Computed values

Q: What does r²SCAN give for orthorhombic WMn$_{2}$B$_{2}$ in Pmc2$_{1}$?
A: The net magnetic moment is 0.87 μB per atom.

Task: estimate the optB86b-vdW result for Ti2AgCd in P4/mmm.
Answer: formation energy 0.04 eV per atom

Q: What does r²SCAN give for tetragonal YbAl$_{2}$O$_{4}$Cl in P4/mmm?
A: The theoretical least direct gap is 1.10 eV.

Task: estimate the r2SCAN+D4 result for tetragonal TiNbCl in P4/nmm.
Answer: formation energy -0.77 eV per atom

Q: What does r2SCAN+U give for rhombohedral MgNiO$_{2}$ in R$\bar{3}$m?
A: The volume is 9.2 Å³ per atom.

Q: What does r2SCANh give for hexagonal CsLuO$_{2}$ in P6$_{3}$/mmc?
A: The theoretical least direct gap is 4.23 eV, the density is 8.02 g/cm³ and the energy above competing phases is 0 meV/atom.
When CsLuO2 (phase not stated) is measured, the density is 7.8 g/cm³.

Task: estimate the GW (G0W0@r2SCAN) result for tetragonal Ba$_{2}$Ca$_{2}$As$_{2}$O in I4/mmm.
Answer: theoretical band gap 1.53 eV

Task: estimate the r²SCAN result for monoclinic RbNaCd$_{3}$O$_{4}$ in Cm.
Answer: formation energy -1.28 eV per atom